crystal  symmetry  system  theory  remark  E_sol (no ZPE) [eV]
orthorhombic titanium monosilicide  Pnma  C bound to the Ti vacancy, C surrounded by 2 Si and 3 Ti, including the cost of creating the vacancy, relative to C in diamond and pure elemental Ti  r²SCAN  not checked against measurements  4.57